Simulation summary

clean Cu(111) surface, reaction Si(OH)(OtBu)3 → C12H27O4Si* + H* (by C-H scission; Si(OH)(OtBu)3 = tris(tert-butoxy)(hydroxy)silane), lateral cell area: 1.48 nm² by r2SCAN+rVV10 → C-H distance at the transition state (a bond that the reaction breaks) 1.75 Å, lower bound on the transition state's imaginary frequency 906 cm-1
a-Al2O3 (7.2 OH/nm²), reaction O-H* + GaCl3 → O-GaCl2* + HCl at a full inhibitor layer of aniline (bound by aniline + OH* → C6H6N* + H2O; 4.5 per nm²), A = 1.11 nm², P = 10 Pa by transition-state theory on ωB97M-V//r2SCAN+rVV10 (remark: not checked against measurements; from a constrained structure, not a true saddle; one patch of a glass that a learned potential made; the slab has a lower form; the top may be a constrained point on the way into the layer; with estimated vibrations) → log10 of the net rate per site in s⁻¹, ignoring competing reactions (150 °C) -10.9, log10 of the net rate per site in s⁻¹, ignoring competing reactions (250 °C) -9.3, log10 of the net rate per site in s⁻¹, ignoring competing reactions (350 °C) -8.1
clean Ru(0001) surface, reaction SiH2(NEt2)2 → C8H21N2Si* + H* (by C-H scission; SiH2(NEt2)2 = bis(diethylamino)silane) at a full inhibitor layer of butanethiol (bound by BuSH → C4H9S* + ½ H2; 5.7 per nm²), less one molecule per cell,, A = 1.57 nm², P = 10 Pa by transition-state theory on rev-vdW-DF2//r2SCAN+rVV10 (remark: not checked against measurements; an unconfirmed saddle; with estimated vibrations) → log10 of the rate constant of the reaction from the adsorbed state in s⁻¹ (250 °C) -0.6
(2×1) oxygen-covered Mo(110) surface (½ ML in threefold sites), reaction HfCl4 → HfCl3* + Cl* at a full inhibitor layer of aniline (bound by aniline → C6H6N* + ½ H2; 3.9 per nm²), less one molecule per cell,, A = 1.82 nm², P = 10 Pa by transition-state theory on r2SCAN+rVV10 (remark: not checked against measurements; from a constrained structure, not a true saddle; the product can fall back, so it assumes a further step that takes 1 s; the top may be a constrained point on the way into the layer; with estimated vibrations) → log10 of the net rate per site in s⁻¹, ignoring competing reactions (150 °C) -0.2, log10 of the net rate per site in s⁻¹, ignoring competing reactions (250 °C) -2.4, log10 of the net rate per site in s⁻¹, ignoring competing reactions (350 °C) -4.2